First-principles data

Pt5CdSb (P4/mmm) | DFT (r2SCAN) | DOS at the Fermi level 0.37 per eV per atom
Ag2 Ba6 Pd1 Rh1 (P2_1/c, monoclinic) | DFT (r2SCAN) | mean atoms-in-molecules (AIM) charge on Ba 1.02 e | mean atoms-in-molecules (AIM) charge on Rh -1.81 e | mean atoms-in-molecules (AIM) charge on Pd -1.57 e | mean atoms-in-molecules (AIM) charge on Ag -1.36 e